InNHBr (No. 31) by HSE06+D3 -> volume 15.7 Å³/atom
Pd4PtIn2Al (Pbam), (100) surface by r2SCAN+rVV10 -> work function 4.49 eV
VMoC (No. 14) by DFT-r2SCAN -> net moment 0.00 μB/atom
ordered Ta0.4Nb0.6Re (No. 123), (001) surface by DFT-r2SCAN -> work function 3.26 eV
Tc3Ge (No. 194) by DFT-r2SCAN -> volume 14.2 Å³/atom
ordered Mg0.5Hg0.5GeP2 (No. 82) by r2SCAN+rVV10 -> static permittivity that screens a point charge 13.4
BeCN2 (No. 33) by DFT-r2SCAN -> density 3.32 g/cm³, energy above competing phases 128 meV/atom, cohesive energy 5.71 eV/atom
CuZnGa2Al(NH3)Se5S (Pmn21), (010) surface by r2SCAN+rVV10 -> surface energy 0.20 J/m2
(NO2)8(PBrF5)(PF6)7 (No. 35) by HSE06+D3 -> energy of formation -1.85 eV/atom
Li4Ta7PoO22 (No. 1) by r2SCANh -> calculated band gap 1.50 eV
zircon-type HfSiO4, H in an interstitial position (H_{i}) by the study of a defect (r2SCAN, against HSE06's band edges) -> defect's formation energy in mid-gap, under the growth that favours it 1.79 eV
Mo2Re3O2N8H5 (No. 156) by r2SCAN+rVV10 -> density 8.22 g/cm³, energy above competing phases 11 meV/atom, cohesive energy 5.19 eV/atom, states at Fermi level 0.03 per eV per atom
Na3Mg4Au3Sb2O12 (C2/m) by DFT-HSE06 -> calculated band gap 1.88 eV
RbGaGe4Se10 (No. 7) by r2SCAN+rVV10 -> volume 30.8 Å³/atom
MgBeGe2As4 (No. 82), Ta replacing Ge (Ta_{Ge}) by the study of a defect in HSE06 (with r2SCAN's lattice and size correction) -> Ta's donor level below the conduction-band bottom, by HSE06 0.66 eV, defect's acceptor level by HSE06, above the valence-band top 1.25 eV, defect's deepest level by HSE06, from the nearer band edge 0.60 eV
SrAcAlTiO6 (No. 131) by DFT-r2SCAN -> calculated band gap 3.22 eV
Cu14In6Ga7IrO28 (P-3), (10-10) surface by DFT-r2SCAN -> ionization energy 4.52 eV
Ta3Co3GaSiAs (No. 20), (311) surface, spin-unpolarized by DFT-r2SCAN (remark: may be polar) -> surface energy 2.51 J/m2
Zn15GeTe16 (No. 217) by DD-RSH-CAM with spin-orbit coupling -> calculated band gap 1.84 eV
HfSnN2 (R-3m) by DFT-r2SCAN -> density 9.09 g/cm³, cohesive energy 5.67 eV/atom, states at Fermi level 0.079 per eV per atom
orthorhombic MgGeN2 (No. 33), Li replacing Mg (Li_{Mg}) by the study of a defect (r2SCAN, against HSE06's band edges, with one trapped carrier's self-interaction removed) -> dopant's formation energy in mid-gap 1.47 eV
Au2In3 (No. 194), (10-10) surface by DFT-r2SCAN -> surface energy 0.71 J/m2
Bi3Se4 (No. 166) by r2SCAN+D4 -> density 7.62 g/cm³, energy above competing phases 78 meV/atom, states at Fermi level 0.38 per eV per atom
AgHg2InS4 (No. 121) by DFT-r2SCAN -> volume 25.3 Å³/atom
BiCu15CdZn8Ge7S32 (No. 81) by DFT-r2SCAN -> volume 19.1 Å³/atom
Sr2Ca3V3O13 (No. 1) by DFT-HSE06 -> calculated least direct gap 3.90 eV, calculated band gap with spin-orbit coupling 3.90 eV
K2Zn2ThSe3S2 (Cmcm) by DFT-HSE06 -> calculated band gap 2.21 eV
RbK2NaMg6Sn2O12 (C2/m), (001) surface, against: ZnO by r2SCAN+rVV10 -> semilocal ionisation energy 1.31 eV, semilocal electron affinity -2.75 eV
LaBN2 (R-3c) by r2SCAN+rVV10 -> bulk modulus 148 GPa
ZrZnAsN (Pmmn) by DFT-HSE06 -> calculated least direct gap 0.72 eV, calculated band gap with spin-orbit coupling 0.71 eV
Nb2O (No. 162) by DFT-r2SCAN -> density 8.17 g/cm³, cohesive energy 6.51 eV/atom, states at Fermi level 0.418 per eV per atom
ordered In2Se2.5S0.5 (No. 44) by r2SCAN+rVV10 -> energy of formation -0.68 eV/atom